Simulation summary

BaAg2IrF8 [P2/m], +4.5% biaxial strain in the (100) plane, other dimensions held; DFT-PBEsol; total magnetic moment per atom 0.08 μB per atom